Computed values

We ran r2SCAN on Ta on Hf's site next to interstitial H in monoclinic HfO2 in P21/c (charge -1, C1 symmetry, local vibrational mode: the 3rd highest of 3) and found that its harm. freq. is 996 1/cm and its ω_harm (¹⁶O → ¹⁸O at a nearby O) is 991 1/cm. When Rh(EtCp)(cod) adsorbed on Rh(111) precovered with 5.7 NH per nm² (1.57 nm² cell, cod: 1,5-cyclooctadiene) is calculated with rev-vdW-DF2 (remark: this method missed its lab check on clean surfaces; it binds differently on the clean surface), the change in adsorbate binding energy from the clean surface (positive = weakened, negative = strengthened) is 0.56 eV. We ran optB88-vdW//rev-vdW-DF2 on the reaction HCHO* → CH2* + O* on Ru(0001) precovered with 11.8 O per nm² (1.02 nm² cell) (remark: the same calculation in rev-vdW-DF2 missed its lab check on clean surfaces' barriers; the barrier may be too high, as the path starts above the reactants' lowest state; the layer rearranges into a higher form than its reference, and a lower one may exist) and found that its intrinsic activation energy of the surface step, from the adsorbed reactant is 1.30 eV, its reverse barrier height, E_b,rev, from products at infinite separation on the surface is 1.19 eV, its transition-state level on the energy profile, with the gas-phase reactant as zero is 0.83 eV and its change in apparent activation energy relative to the clean surface, both measured from the gas phase is 1.38 eV. We ran r2SCAN ΔSCF on r2SCAN+rVV10 geometries on an F atom (bonded to Si; one of 2 alike) of intact adsorbed SiF4 on OH-terminated anatase TiO₂(001) (4.7 terminal OH nm⁻²) (areal coverage of 0.78 per square nanometer) (remark: not checked against measurements; the real surface's full reconstruction is left out) and found that its E_B(F 1s) − E_B(F 1s, F bonded to Si in SiF₄ gas) is -2.45 eV, its initial-state component of the F 1s binding energy shift with respect to F bound to Si in gaseous SiF₄ is -0.97 eV and its final-state term of ΔBE(F 1s) vs. gas-phase SiF₄ (reference F bonded to Si) is -1.48 eV. We ran PBE0-D3(BJ)/SMD//B3LYP-D4 on HF- and H₃O⁺-induced rupture of the Si-O linkage in the Si(CH₂CH₂CF₃)(OH)₂-OSiH₃ cluster (a model of a low-k film or a silane monolayer) in aqueous solution (associative reaction path, 1 M etchant as a preformed complex, 3 added explicit waters) (remark: this method missed its lab check) and found that its largest free energy barrier at 25 °C measured from the reactants or any preceding minimum is 75.3 kJ/mol and its log10 of the reaction rate per bond in 1/s from the Eyring equation at 25 °C with the preassociated etchant complex at 1 M is -0.4. When F diffusing interstitially in orthorhombic zirconium disilicide (ZrSi₂) in No. 63 is calculated with PBEsol on rescaled r2SCAN geometries (remark: not checked against measurements), the migration barrier for 3D diffusion without ZPE correction is 1.24 eV and the 3D diffusion barrier with r2SCAN zero-point correction is 1.22 eV. We ran LAK on r2SCAN geometries on a Zn atom (neighbours O at 1.88, 1.90 and 2.03 Å; H at 1.65 Å; nearest metal Zn at 2.90 Å; 1.65 Å from the defect) at an O vacancy holding one H (charge +1; as H on metal; the missing O was bonded to 1 In and 2 Zn; nearest metals Zn at 1.8 Å, In at 2.1 Å, Zn at 2.4 Å, Zn at 3.4 Å and Zn at 3.5 Å) in amorphous ternary oxide containing indium and zinc in a mole ratio of 1 to 1 (remark: such values missed their lab check; a learned potential made the glass; the structure isn't a minimum in HSE06) and found that its ⁶⁷Zn quadrupole coupling constant (C_Q) is -21.0 MHz and its quadrupolar asymmetry is 0.83. When an isolated V adatom on Ti(0001) is calculated with r2SCAN+rVV10 (remark: this method missed its lab check on metal adatoms), the adatom adsorption energy E_ads (gas-phase atom as zero, negative if bound) is -3.986 eV.